First-principles data

Compound	Space group	Case	Method	Remark	Transition level above valence band (-1/-3) [eV]	Transition level below conduction band (-1/-3) [eV]
polar orthorhombic hafnia	Pca2₁	aluminum–magnesium defect pair (AlHf–MgHf)	hybrid DFT (HSE06)	the host may rearrange around Al_Hf–Mg_Hf(-1)	1.81	4.28